Calculated properties

Calculations on the (100) surface of Cs2NiCl5 in I4mm (18.0 Å film) with vdW-DF2 (remark: doubtful: it includes the strain energy of another functional's geometry) yield a surface energy of 0.20 J/m2.
Calculations on a (110)-oriented AgAuSn surface in F4̄3m, cubic (slab thickness = 6.8 Å) with rVV10 yield a calculated band gap of 0.00 eV.